Calculated properties

V3B5As in P-3m1 / r2SCAN / theoretical band gap E_g: 0.00 eV
PbSi2O6 in P42/mnm / HSE06 / theoretical band gap E_g: 3.19 eV
BaRh2 in Fd-3m / r2SCAN (remark: the magnetic order is undecided) / magnetic moment per atom: 0.19 Bohr magnetons per atom
SiO2: α-quartz with 1 F and 2 H added, in charge state −1, structure 25c781 / PBEsol / E − E_start: -0.32 eV